{"compound": "BP (F-43m) with 3.12% of the B atoms replaced by Mg (1.3×10²¹ cm⁻³)", "system": "periodic array of neutral dopants, at the undoped r2SCAN lattice, no spin-orbit coupling", "method": "HSE06 on r2SCAN geometries", "remark": "not checked against measurements", "theoretical host E_g without dopants [eV]": 1.961}
{"compound": "InAlP2:O (space group P-4m2) with O substituting 3.12% of P, [O_P] = 6.8×10²⁰ cm⁻³", "system": "ordered alloy, periodic array of neutral dopants, at the undoped r2SCAN lattice, no spin-orbit coupling", "method": "TASK on r2SCAN geometries", "remark": "not checked against measurements; the band edge that is followed isn't the host's outermost in this method", "theoretical host E_g without dopants [eV]": 2.574}